Compound	Case	Functional	Remark	Result
gaseous AlCl2(dmae)⁻	doublet, anion of: dichloro(2-dimethylaminoethoxo)aluminium	ωB97X-D3(BJ)	the ion is at best metastable	Hirshfeld charge on Al 0.17 e; min. signed Hirshfeld charge on one Cl atom -0.41 e; highest q_Hirshfeld among the Cl atoms -0.36 e; Hirshfeld charge on the 2-dimethylaminoethoxo ligand -0.40 e; Al Hirshfeld spin population 0.66; minimum Hirshfeld atomic spin population ρs(Cl) 0.06
gaseous AlMe2(GeH3)⁻	doublet, anion of: (germyl)dimethylaluminium	ωB97X-D3(BJ)	-	Hirshfeld charge on Al 0.07 e; Hirshfeld charge q(CH3) of each methyl ligand -0.33 e; Hirshfeld charge on the germyl ligand -0.41 e; Al Hirshfeld spin population 0.72; Hirshfeld fragment spin population per methyl ligand 0.08; Hirshfeld spin population on the germyl ligand 0.13